Simulation summary

Formula & Space group & Case & Method & Remark & Result \\
\hline
diamond cubic silicon & Fd-3m, No. 227 & pair made of substitutional bismuth and a nitrogen interstitial defect ($\mathrm{Bi_{Si}}$–$\mathrm{N_{i}}$), most favourable atomic arrangement for each defect charge & HSE06 & - & (2+/+) CTL above the VBM 0.17 eV; pressure coefficient of ε(+2/+1) − E$_{V}$ -2 meV/GPa; rate of change with pressure of E$_{C}$ − E$_{T}$ for the (+2/+1) level -15 meV/GPa \\
m-hafnium oxide & - & pair made of hafnium-site indium and hafnium-site lutetium ($\mathrm{In_{Hf}}$–$\mathrm{Lu_{Hf}}$), net spin moment: 1 μB for charge -1, 0 μB for charge -2, metastable defect configuration for charge -2 & DD-r2SCAN & one charge is never the lowest (negative U); the pair isn't bound at some charges & (-/2-) CTL above the VBM 1.48 eV; (-/2-) CTL below the CBM 5.10 eV \\